DFT results

PET-OMAD-S (machine-learned potential) predicts that NbTi3Si4 (space group Pmmm) has a bulk modulus B0 of 139 GPa.
DFT (PBE) gives Si2CGe (space group No. 160) a density of states at the Fermi level of 0.217 states/eV per atom and a mean magnitude of the group velocity on the Fermi surface of 7.153 10⁵ m/s.